DFT-HSE06 gives thallium indium chloride (Tl3InCl4) [Pmmn] a computed E_gap of 2.5 eV.
DFT-r2SCAN gives Se2S [P3m1] a largest principal effective mass of holes of 0.50 mₑ, a splitting between the top two valence bands at the VBM of 0.64 eV, a smallest vertical gap to the next band up among states near the conduction band edge of 0.48 eV, a minimum VB1–VB2 splitting over states near the VBM of 0.44 eV and an average in-plane electron effective mass (r2SCAN) of 0.11 mₑ.
DFT-PBEsol gives cesium mercury antimonide (CsHgSb) [P2_13] a computed smallest valence-to-conduction band separation at the same k-point of 0.57 eV.
r²SCAN+rVV10 gives potassium sodium magnesium phosphide (KNaMgP) [P4/nmm] a D_calc of 1.75 g/cm3, an E_coh of 2.43 eV atom⁻¹ and a total density of states (TDOS) at EF of 0.119 per eV per atom.
DFT-r2SCAN predicts that defect chalcopyrite CdIn2Te4 [I-4] has a D_calc of 5.56 g/cm3, an energy relative to competing phases of -18 meV atom⁻¹ and an E_coh of 2.65 eV atom⁻¹. Experiment gives it a density of 5.9 g/cm³ (defect chalcopyrite).
r²SCAN+rVV10 gives the Ti-Nb-Cd compound TiNb2Cd [Cmm2] a mean atomic volume of 18 Å^3/atom.
DFT-r2SCAN gives RbAuCl3 [C2/m] a splitting between the top two valence bands at the VBM of 0.72 eV, a smallest vertical gap to the next band up among states near the conduction band edge of 3.41 eV, a minimum VB1–VB2 splitting over states near the VBM of 0.58 eV and a larger of the electron and hole density-of-states effective masses (r2SCAN) of 1.39 mₑ.
DFT-r2SCAN predicts that the Lu-Pt compound Lu2Pt [Pnma] has an enthalpy of formation of -1.1 eV atom⁻¹.
DFT-r2SCAN predicts that cesium rubidium oxide (Cs3RbO2) [R-3m] has a mean atomic volume of 33 Å^3/atom.
r²SCAN, quasi-harmonic to first order predicts that dysprosium tungsten boride (DyWB4) [Pbam] has an average linear CTE at 300 K (r2SCAN) of 5.1 10⁻⁶/K, a mean αL (r²SCAN, 300–1000 K) of 6.6 10⁻⁶/K, a mode-averaged Grüneisen parameter at 300 K calculated with the r²SCAN functional of 1.34 and a (∂P/∂T)_V at 300 K (r2SCAN) of 3.47 MPa/K.
linear response in PBEsol predicts that the Ba-Bi compound Ba2Bi [I4/mmm] has an electron-phonon mass enhancement parameter λ of 0.51.
DFT-HSE06 gives lithium zinc phosphide (LiZn4P3) [Cm] a computed E_gap of 1.0 eV.